Simulation summary

crystal, case, theory, remark, "reaction energy per pair of surface charges added to the bare film, consuming HF and releasing H2O (negative = favorable) [eV]"
a free-standing (001) film of 4 cation layers cut from polar orthorhombic (Pca21) Hf0.5Zr0.5O2, "polar axis c, Hf and Zr in alternate planes, with 1 × (F⁻ added on the positive face and O replaced by F on the negative face) per 26 Å² cell", HSE06 on r2SCAN+rVV10 geometries, "not checked against measurements; rough, as the bare film leaves this phase", -1.238
"free-standing HfO2 slab (parent phase: polar orthorhombic Pca21, orientation: (001), cation layers: 12)", "polar axis c, with 1 × (F⁻ added on the positive face and O replaced by F on the negative face) per 26 Å² cell", LDA on r2SCAN+rVV10 geometries, "not checked against measurements; rough, as the bare film leaves this phase", -2.629